Simulation summary

Formula  Space group  System  Theory  Remark  Result
Hf3Zr2Se10  -  sheet  WC  -  ionization potential 5.65 eV
Ir3InAl2  P4/mmm  neutral vacancy on the Ir sublattice (V_Ir) (8-fold site), 24-atom cell  DFT (r2SCAN)  -  mean radial displacement of the defect's first coordination shell (positive outward) -0.029 angstrom; maximum atomic displacement in the host lattice 0.029 angstrom
PuRh2Si2  I4/mmm  -  DFT (LDA)  not the ground state  density of electronic states g(E) within roughly 0.4 eV on either side of the Fermi level 1.624 states/eV per atom; spin polarization around the Fermi energy 71.37 %; largest single-site spin moment (m_max) 4.824 μB
ilmenite nickel titanium oxide  R-3  Cu substituting for Ni (Cu_Ni), 12.5% Cu  DFT (r2SCAN)  not the ground state; doubtful  net μ_spin per cell 13 μB; largest single-site spin moment (m_max) 1.657 μB
TaMoS3Se  R3m  Te substituting for Se, 1 in 4  r2SCAN+D3(BJ)  -  substitution energy E_sub 0.75 eV
MgRh2Ni  I-4m2  neutral Mg on the Rh site (Mg_Rh) (site 1 of 2), 32-atom cell, from the pure elements  MACE-MPA-0 (machine-learned potential)  -  E_f -0.24 eV
Sr2Cu2ZnO2Se2(100)  I4/mmm  8.1 Å film  DFT (LDA)  -  ionization potential 3.84 eV
LiNbO3-type zinc tin trioxide  R3c  Zr substituting for Sn (Zr_Sn), 1 in 8  SevenNet-l3i5 (machine-learned potential)  -  substitution energy E_sub -4.89 eV